Computed values

r²SCAN gives Cr migration by the vacancy mechanism in HfN in Fm-3m (on Hf's site, paired with a vacancy of Hf) a net atomic charge of Cr from Bader analysis, lowest-energy state of 1.48 e, a local magnetic moment on Cr in the most stable configuration of 2.44 μB, a relaxation volume in the lowest-energy state of -7.1 Å^3 and a shortest Cr-N distance in the lowest-energy state of 2.10 angstrom.
r²SCAN predicts that Cr diffusion via vacancies in molybdenum hemicarbide (Mo2C) in Pbcn (Mo-site substitution plus Mo vacancy, a < c < b cell convention) has a QB(Cr, TS) from Bader charge analysis of 0.95 e, a μ(Cr) at the transition state of 2.24 μB, a defect relaxation volume in the saddle-point configuration of -4.4 Å^3 and a d_min(Cr-C) at the TS of 2.03 angstrom.
r²SCAN predicts that a substitutional Cr impurity at the Si site in trimolybdenum silicide (Mo3Si) in Pm-3n has a Bader charge on Cr of 0.37 e, a Cr magnetic moment of 2.47 μB, a trace of the relaxation volume tensor of 2.5 Å^3 and a nearest Cr–Mo separation of 2.74 angstrom.
r²SCAN gives Cr on Mo's site in MoSi2 in I4/mmm a Bader charge on Cr of 0.45 e, a Cr magnetic moment of 0 μB, a nearest Cr–Si separation of 2.56 angstrom and a nearest Cr–Mo separation of 3.19 angstrom.
r²SCAN predicts that diffusion of interstitial Cr in tungsten monocarbide (WC) in P-6m2 has a QB(Cr, TS) from Bader charge analysis of 0.43 e, a μ(Cr) at the transition state of 0.79 μB, a defect relaxation volume in the saddle-point configuration of 14.0 Å^3, a d_min(Cr-C) at the TS of 2.04 angstrom and a d_min(Cr-W) at the TS of 2.18 angstrom.
r²SCAN predicts that diffusion of interstitial Cr in Ta4N5 in I4/m has a QB(Cr, TS) from Bader charge analysis of 1.56 e, a μ(Cr) at the transition state of 2.44 μB, a defect relaxation volume in the saddle-point configuration of 10.6 Å^3 and a d_min(Cr-N) at the TS of 2.04 angstrom.